With r2SCAN+D3(BJ), we obtain for VS2 (vanadium(IV) sulfide) (space group Pa-3, No. 205) an elastic Debye temperature θD of 546.5 K.
Calculations on Cu3Ni3Cd2 (space group Pmmm, No. 47) (on the lattice of Pt3Ni3Cd2) with GGA-PBEsol yield an elastic Debye temperature θD of 293.6 K.
Calculations on TaW3Cu2 (space group Cmmm, No. 65) with HSE yield an elastic Debye temperature θD of 299.3 K.
With r²SCAN, we obtain for Rb2SrF2I2 (space group I4/mmm) an elastic Debye temperature θD of 183.2 K.
Calculations on Ag2Au (space group P-3m1, No. 164) with r²SCAN yield an elastic Debye temperature θD of 186.6 K.
With r²SCAN, we obtain for Ru3Ga2B2 (space group Cmmm, No. 65) (on the lattice of Ru3Al2B2) an elastic Debye temperature θD of 421.2 K.
Calculations on RbHSe (rubidium hydroselenide) (space group P2_1/m, No. 11) with PBE0 yield an elastic Debye temperature θD of 131.4 K.
Calculations on Cd3STe2 (space group Imm2, No. 44) with GGA-PBEsol yield an elastic Debye temperature θD of 174.7 K.
Calculations on IrPd (space group I41/amd) with r²SCAN yield an elastic Debye temperature θD of 365.8 K.
Calculations on PdSi (palladium monosilicide) (space group Pm-3m, No. 221) (at 3 GPa) with PET-MAD-S 1.6 (machine-learned potential) yield an elastic Debye temperature θD of 277.2 K.
Calculations on BaCa2Cd (space group Cmcm, No. 63) with HSE yield an elastic Debye temperature θD of 150.5 K.
With GGA-PBEsol, we obtain for CdZrO3 (cadmium zirconate) (space group Pnma, No. 62) (on the lattice of CaZrO3) an elastic Debye temperature θD of 466.2 K.